Simulation summary

When the 4H polytype of SiC containing 10^20.45 Al dopant atoms/cm³ after growth at 2200 °C with anion share 1 is calculated with our DFT code (r2SCAN) (remark: in holes, at the solubility limit), the base-10 logarithm of the doping limit per cm³ is 20.65.
When zinc-doped AlSb containing 7 mol% AlAs, with a dopant concentration of 10^19 cm⁻³, grown at 900 °C and anion share 0.7 is calculated with VASP (PBEsol with hybrid band edges) (remark: in holes, at the solubility limit), the base-10 logarithm of the doping limit per cm³ is 19.95.